Computed values

r²SCAN gives a substitutional Mg impurity at the Ti site (Mg_Ti) (next to 4 Al and 8 Co) in orthorhombic Ti₂NbCo₆Al₃ [Pmm2] (substituted fraction x = 1/8) a lattice constant a of 3.797 Å, a lattice constant b of 3.920 Å, a lattice constant c of 10.05 Å, a mean distance from the doped site to its 12 nearest neighbours of 2.599 Å and a change in volume per atom of -0.026 %. r²SCAN gives a substitutional Li impurity at the Ag site (Li_Ag) in orthorhombic SrAg₂Al₅ [Immm] (substituted fraction x = 1/8) a lattice constant a of 4.167 Å, a lattice constant b of 7.505 Å, a lattice constant c of 10.11 Å, a mean distance from the doped site to its 7 nearest neighbours of 2.642 Å and a change in volume per atom of -0.294 %. GGA-PBEsol gives orthorhombic Ba₄Cu₃Zn [Pmm2] a lattice constant a of 4.504 Å, a lattice constant b of 4.450 Å, a lattice constant c of 12.84 Å, a density of 5.196 g/cm³, a mean distance to the nearest neighbour of 2.895 Å and a mean distance from Cu to its 2 nearest neighbours of 2.523 Å. r²SCAN predicts that a substitutional Al impurity at the Ga site (Al_Ga) in trigonal GaGeO₃ [P3̄1m] (substituted fraction x = 1/6) has a lattice constant a of 4.944 Å, a lattice constant c of 5.840 Å, a mean distance from the doped site to its 6 nearest neighbours of 1.908 Å and a change in volume per atom of -1.156 %. HSE gives monoclinic Ga₃Al₂PAs₄ [Cm] a lattice constant a of 20.72 Å, a lattice constant b of 3.988 Å, a lattice constant c of 5.637 Å, a density of 4.399 g/cm³, a mean distance to the nearest neighbour of 2.424 Å and a β of the conventional cell of 105.8 °. r²SCAN gives a substitutional Te impurity at the Se site (Te_Se) (next to 4 Sr and 2 Y) in tetragonal Sr₄YSe₅ [I4/m] (substituted fraction x = 1/15) a lattice constant a of 9.764 Å, a lattice constant c of 6.171 Å, a mean distance from the doped site to its 6 nearest neighbours of 3.176 Å and a change in volume per atom of 1.433 %. r²SCAN gives rhombohedral GaAl₅Sb₆ [R3] a lattice constant a of 7.532 Å and a lattice constant c of 21.51 Å. r²SCAN gives Cd substituting for Ga (site 2 of 3) in Ga6SbAs5 [P31m] (1 in 18) a lattice constant a of 7.033 Å, a lattice constant c of 6.702 Å, a mean distance from the doped site to its 4 nearest neighbours of 2.603 Å and a change in volume per atom of 1.034 %. GGA-PBEsol predicts that hexagonal TaCrB₄ [P6/mmm] has a lattice constant a of 3.057 Å, a lattice constant c of 6.137 Å, a density of 9.234 g/cm³, a mean distance to the nearest neighbour of 1.957 Å and a shortest distance between two atoms of 1.765 Å. GGA-PBEsol predicts that trigonal Ta₆NbVC₄ [P3m1] has a lattice constant a of 3.078 Å and a lattice constant c of 19.45 Å. r²SCAN gives Bi substituting for Sn (5-fold site) in SrRh2Sn2 [Cmme] (1 in 12) a lattice constant a of 6.414 Å, a lattice constant b of 6.422 Å, a lattice constant c of 10.83 Å, a mean distance from the doped site to its 5 nearest neighbours of 2.695 Å and a change in volume per atom of 0.601 %. r²SCAN gives a substitutional Sn impurity at the In site (Sn_In) in CsCl-type RhIn [Pm3̄m] (substituted fraction x = 1/16) a lattice constant a of 3.206 Å, a mean distance from the doped site to its 8 nearest neighbours of 2.737 Å and a change in volume per atom of 0.125 %. r²SCAN+D3(BJ) predicts that a substitutional As impurity at the Se site (As_Se) (next to 2 Pd and 1 Sn) in monoclinic PdSnSe₄ [C2/m] (substituted fraction x = 1/24) has a lattice constant a of 11.47 Å, a lattice constant b of 3.802 Å, a lattice constant c of 6.486 Å, a mean distance from the doped site to its 3 nearest neighbours of 2.557 Å and a change in volume per atom of -0.558 %. r²SCAN gives monoclinic ordered In₀.₇₅Ga₀.₂₅Sb [C2] a lattice constant a of 18.25 Å, a lattice constant b of 3.196 Å and a lattice constant c of 8.140 Å. r²SCAN gives a substitutional Al impurity at the Si site (Al_Si) in tetragonal ScHf₂Si₂ [P4/mbm] (substituted fraction x = 1/12) a lattice constant a of 7.079 Å, a lattice constant c of 3.660 Å, a mean distance from the doped site to its 9 nearest neighbours of 2.795 Å and a change in volume per atom of 0.623 %. r²SCAN gives Bi substituting for Ca (site 1 of 3) in SrCa5O6 [C2/m] (1 in 15) a lattice constant a of 5.960 Å, a lattice constant b of 10.50 Å, a lattice constant c of 5.942 Å, a mean distance from the doped site to its 6 nearest neighbours of 2.557 Å and a change in volume per atom of 1.715 %. r²SCAN gives a substitutional Al impurity at the Si site (Al_Si) in tetragonal Sc₅SiTe₄ [I4/m] (substituted fraction x = 1/4) a lattice constant a of 9.247 Å, a lattice constant c of 5.792 Å, a mean distance from the doped site to its 6 nearest neighbours of 2.807 Å and a change in volume per atom of 0.418 %. r²SCAN predicts that a substitutional C impurity at the N site (C_N) in monoclinic In₅N₂As₃ [Cm] (substituted fraction x = 1/6) has a lattice constant a of 6.834 Å, a lattice constant b of 20.48 Å, a lattice constant c of 3.902 Å, a mean distance from the doped site to its 4 nearest neighbours of 2.219 Å and a change in volume per atom of 0.119 %. r²SCAN gives a substitutional Si impurity at the Ga site (Si_Ga) (site 2 of 3) in monoclinic ordered Ga₀.₆₂₅Al₀.₃₇₅Sb [Cm] (dopant: Si, 10%) a lattice constant a of 15.03 Å, a lattice constant b of 8.759 Å, a lattice constant c of 7.516 Å, a mean distance from the doped site to its 4 nearest neighbours of 2.646 Å and a change in volume per atom of 0.435 %. r²SCAN predicts that a substitutional Cd impurity at the Au site (Cd_Au) in tetragonal BaAuZn₂Ge [I4mm] (substituted fraction x = 1/5) has a lattice constant a of 4.448 Å, a lattice constant c of 11.26 Å, a mean distance from the doped site to its 5 nearest neighbours of 2.768 Å and a change in volume per atom of 1.185 %. r²SCAN predicts that Sn substituting for Sb in Ti6VSb2 [P-62m] (1 in 6) has a lattice constant a of 7.293 Å, a lattice constant c of 3.508 Å, a mean distance from the doped site to its 9 nearest neighbours of 2.862 Å and a change in volume per atom of 0.194 %. r²SCAN predicts that O substituting for N (site 2 of 8) in In5Ga2AlN8 [P3m1] (1 in 24) has a lattice constant a of 3.396 Å, a lattice constant c of 22.31 Å, a mean distance from the doped site to its 4 nearest neighbours of 2.189 Å and a change in volume per atom of 0.488 %. r²SCAN+rVV10 predicts that hexagonal ordered MoS₀.₅Te₁.₅ [P6̄m2] has a lattice constant a of 3.444 Å and a lattice constant c of 27.49 Å. r²SCAN gives monoclinic InGa₃Al₄As₈ [Cm] a lattice constant a of 7.011 Å, a lattice constant b of 12.14 Å and a lattice constant c of 26.58 Å. r²SCAN predicts that a substitutional Au impurity at the Rh site (Au_Rh) (10-fold site) in hexagonal YRh₄Ga₆ [P6̄m2] (substituted fraction x = 1/12) has a lattice constant a of 7.311 Å, a lattice constant c of 3.861 Å, a mean distance from the doped site to its 10 nearest neighbours of 2.805 Å and a change in volume per atom of 0.959 %. HSE predicts that CsCOF3 [P21/c] has a lattice constant a of 6.051 Å, a lattice constant b of 7.912 Å, a lattice constant c of 9.611 Å and a β of the conventional cell of 91.14 °. r²SCAN predicts that a substitutional Pb impurity at the Au site (Pb_Au) (site 2 of 3) in triclinic ScAu₃O₆ [P1̄] (dopant: Pb, 16.7%) has a lattice constant a of 4.407 Å, a lattice constant b of 5.851 Å, a lattice constant c of 5.844 Å, a mean distance from the doped site to its 4 nearest neighbours of 2.215 Å and a change in volume per atom of 3.381 %. r²SCAN predicts that tetragonal Sr₂CuSi₂O₇ [P4̄2₁m] has a lattice constant a of 8.126 Å and a lattice constant c of 5.047 Å. r²SCAN predicts that orthorhombic YCo₂In [Pmma] has a lattice constant a of 4.974 Å, a lattice constant b of 4.019 Å and a lattice constant c of 7.261 Å. r²SCAN predicts that a substitutional Na impurity at the Cd site (Na_Cd) in monoclinic AgCdAlTe₃ [Cm] (substituted fraction x = 1/6) has a lattice constant a of 15.00 Å, a lattice constant b of 4.377 Å, a lattice constant c of 6.567 Å, a mean distance from the doped site to its 4 nearest neighbours of 2.947 Å and a change in volume per atom of 0.308 %. GGA-PBEsol predicts that La5PAs4 [Immm] has a lattice constant a of 4.303 Å, a lattice constant b of 6.083 Å, a lattice constant c of 21.50 Å, a density of 6.048 g/cm³, a mean distance to the nearest neighbour of 3.030 Å and a shortest distance between two atoms of 3.005 Å. HSE predicts that orthorhombic nickel molybdate [Cmcm] has a lattice constant a of 5.677 Å, a lattice constant b of 8.617 Å, a lattice constant c of 6.299 Å, a density of 4.713 g/cm³, a mean distance to the nearest neighbour of 1.797 Å and a shortest distance between two atoms of 1.719 Å.